vdW-DF3-opt1 predicts that Ba$_2$Sr$_2$CuPdO$_4$Se$_2$ (I-4m2) (remark: doubtful: the cell and its end members may not have kept one structure) has an alloy formation enthalpy from the I4/mmm parent compounds BaSrCuO$_2$Se and BaSrPdO$_2$Se of -1.560 meV atom⁻¹.
PBEsol+SOC gives NaIBr$_6$ (R-3) a formation energy per atom of -0.5 eV/atom.
r²SCAN gives γ-TiCu (P4/nmm) (+1.5% shear strain between [100] and [001]) (remark: without LO-TO splitting) an ω$_{max}$(Γ) of 313 1/cm.
PET-OMat-S (machine-learned potential) predicts that HfNb$_3$C$_4$ (Cmmm) has an isotropic shear modulus μ (Hill approximation) of 165.7 GPa, a VRH-averaged elastic modulus E of 413.2 GPa, a Poisson's ratio (Voigt–Reuss–Hill average) of 0.247, an aggregate compressional wave velocity V$_P$ of 7.410 km/s, a polycrystalline shear wave velocity of 4.294 km/s and a Debye temperature from elastic constants of 625.5 K.